First-principles data

LaOI/HfS2 bilayer; r²SCAN+rVV10 with HSE06 band edges; CBM of LaOI relative to HfS2 2.39 eV
GaS/SnS2 bilayer; r²SCAN+rVV10 with HSE06 band edges; CBM of GaS relative to SnS2 1.41 eV
GaGeTe on WTe2; r²SCAN+rVV10 with HSE06 band edges; CBM of GaGeTe relative to WTe2 -0.127 eV
ZrSe3/MoS2 bilayer; r²SCAN+rVV10 with HSE06 band edges; CBM of ZrSe3 relative to MoS2 -0.461 eV
LaOCl/PtO2 bilayer; r²SCAN+rVV10 with HSE06 band edges; CBM of LaOCl relative to PtO2 2.65 eV
MoSeS/ZrSe2 bilayer; r²SCAN+rVV10 with HSE06 band edges; CBM of MoSeS relative to ZrSe2 0.544 eV
MoSeTe/WSTe bilayer; r²SCAN+rVV10 with HSE06 band edges; CBM of MoSeTe relative to WSTe -0.419 eV
InOCl/In2Se3-tet bilayer; r²SCAN+rVV10 with HSE06 band edges; CBM of InOCl relative to In2Se3-tet -0.472 eV
In2Se3-oct/GeH bilayer; r²SCAN+rVV10 with HSE06 band edges (remark: unreliable, as it has next to no gap); CBM of In2Se3-oct relative to GeH -1.74 eV
HfS3 on HfS2; r²SCAN+rVV10 with HSE06 band edges; CBM of HfS3 relative to HfS2 0.231 eV
LaOI/In2Se3-oct bilayer; r²SCAN+rVV10 with HSE06 band edges; CBM of LaOI relative to In2Se3-oct 2.88 eV
SnS on WSi2N4; r²SCAN+rVV10 with HSE06 band edges; CBM of SnS relative to WSi2N4 0.0974 eV